crystal & symmetry & system & theory & remark & electronic DOS in a window of about ±0.4 eV centered on the Fermi energy [states/eV per atom] \\
\hline
tetragonal Au$_5$SiSb & P4/mmm & - & LDA & doubtful & 0.284 \\
orthorhombic AlGa$_2$Sr & Pnma & - & r2SCAN & - & 0.289 \\
tetragonal ditantalum silicide (Ta$_2$Si) & I4/mcm & - & HSE06 & - & 0.432 \\
trigonal SnPbS$_2$ & P3m1 & H$_\text{i}^{0}$ defect, simulation box of 36 atoms & LDA & - & 0.163 \\